Task: estimate the RPA@r2SCAN result for W2Cr3V3 (space group C2).
Answer: energy of mixing from V3W and Cr3W in the Immm structure -56.53 meV/atom

Q: What does PBEsol give for the (110) surface of ZrAg5 (space group C2/m) (11.0 Å film)?
A: The density of states within about 0.2 eV of the Fermi level is 0.508 states/eV per atom.

Task: estimate the PBEsol result for a neutral Te antisite on the Mo site (Te_Mo) (site 1 of 2) in VMo2WTe8 (space group P1) (24-atom cell).
Answer: density of states within about 0.4 eV of the Fermi level 0.580 states/eV per atom, net spin moment of the cell 0.000 μB and largest spin moment on one atom 0.000 μB

Task: estimate the PBEsol result for a (100)-oriented surface of AuPdLaGe2 (space group P4/nmm) (4.4 Å film).
Answer: surface energy 1.2 J/m²

Q: What does PBEsol give for a (010)-oriented surface of CoRu2Sc3 (space group Cmmm) (13.3 Å film)?
A: The work function is 4.3 eV.

Task: estimate the HISS+SOC result for the (010) surface of CaBi2O4 (space group Fdd2) (14.9 Å film).
Answer: computed band gap 2.6 eV

Task: estimate the r2SCAN+D3(BJ)-ATM+SOC result for Sn on the Ga site (SnGa) in GaZn3Ca (space group I4mm) (1 in 5) (remark: doubtful: it includes the strain energy of another functional's geometry).
Answer: substitution energy 0.1 eV

Task: estimate the LDA result for F on the O site (FO) (site 2 of 6) in ZrHf5N4O6 (space group Cm) (16.7% F).
Answer: computed widest gap near the Fermi level 2.764 eV and computed gap between filled and empty levels 0.000 eV

Q: What does PBEsol give for Pt substituting for Ni in NbNi2Zn3 (space group P4/mmm) (1 in 8)?
A: The density of states within about 0.4 eV of the Fermi level is 0.522 states/eV per atom.

Q: What does PBEsol give for the (11-20) surface of Ca2RhAl (space group R3m) (4.2 Å film)?
A: The surface energy is 0.8 J/m².

Task: estimate the PBEsol result for the (110) surface of TiNbO4 (space group I41md) (7.1 Å film).
Answer: surface energy 0.9 J/m²

Task: estimate the r2SCAN+SOC result for a (110)-oriented surface of Rh8Ti (space group I4/mmm) (17.1 Å film) (remark: doubtful: it includes the strain energy of another functional's geometry).
Answer: surface energy 2.4 J/m²

Q: What does r2SCAN+rVV10 give for a neutral interstitial H atom (H_i) in CoLaC (space group P42/mmc) (24-atom cell)?
A: The density of states within about 0.4 eV of the Fermi level is 0.590 states/eV per atom.

Task: estimate the rMS-RPBEl result for Bi on the Si site (BiSi) (next to 1 Ge, 4 Si and 5 W) in W3GeSi5 (space group Fmm2) (1 in 15).
Answer: density of states within about 0.4 eV of the Fermi level 0.176 states/eV per atom

Q: What does PBEsol give for a neutral Se vacancy defect (VSe) (site 2 of 2) in AlLa5Se8 (space group I-4) (28-atom cell)?
A: The mean outward shift of the defect site's first shell of neighbours is -0.008 Å and the largest shift of a host atom is 0.199 Å.

Task: estimate the r²SCAN result for Se on the Sb site (SeSb) (site 2 of 2) in AlIn3As2Sb2 (space group P3m1) (1 in 8).
Answer: lattice constant a 4.387 Å, lattice constant c 14.47 Å, mean distance from the doped site to its 4 nearest neighbours 2.760 Å and change in volume per atom -0.451 %

Task: estimate the PBEsol result for a (11-20)-oriented surface of MoW4Nb (space group P3m1) (6.7 Å film).
Answer: surface energy 3.4 J/m²

Q: What does OFR2 give for Cl substituting for Te (next to 3 Pd) in HfPdTe4 (space group P-3m1) (1 in 16) (remark: doubtful: it includes the strain energy of another functional's geometry)?
A: The substitution energy is -0.3 eV.

Task: estimate the r2SCAN+D3(BJ) result for Cu2Nb8O21 (space group C2/m).
Answer: energy of formation -2.7 eV per atom

Task: estimate the HSE06 result for Co on the Ta site (CoTa) in monoclinic TaInO4 (1 in 4).
Answer: lattice constant a 4.790 Å, lattice constant b 5.748 Å, lattice constant c 5.140 Å, mean distance from the doped site to its 6 nearest neighbours 1.879 Å and change in volume per atom -2.290 %

Task: estimate the PBEsol result for Al5AsTe4 (space group Immm).
Answer: transverse speed of sound in a polycrystal 2.433 km/s and elastic Debye temperature 284.8 K

Task: estimate the MACE-MPA-0+D3(BJ) (machine-learned potential) result for Sc4SbAs3O12 (space group R3m).
Answer: volume 15 Å³ per atom

Q: What does PBEsol give for Al5Ni2CoRu2 (space group P4mm)?
A: The density of states within about 0.4 eV of the Fermi level is 0.443 states/eV per atom.

Q: What does r²SCAN give for a (010)-oriented surface of Fe3Cr5 (space group Cmmm) (5.9 Å film) (remark: doubtful)?
A: The density of states within about 0.2 eV of the Fermi level is 0.805 states/eV per atom, the spin polarisation near the Fermi level is -32.60 % and the largest spin moment on one atom is 3.078 μB.